Simulation summary

r2SCAN meta-GGA run on TaN (Fm3̄m, cubic), under uniaxial tension along [100], all other stress components relaxed (remark: in r2SCAN the structure is unstable, or nearly so, even before it's strained) finished: length of the most stretched Ta–N bond at 0% tensile strain = 2.198 Å, length of the most stretched Ta–N bond at 1% tensile strain = 2.220 Å, length of the most stretched Ta–N bond at 2.5% tensile strain = 2.253 Å, length of the most stretched Ta–N bond at 5% tensile strain = 2.308 Å, length of the most stretched Ta–N bond at 7.5% tensile strain = 2.363 Å, length of the most stretched Ta–N bond at 10% tensile strain = 2.418 Å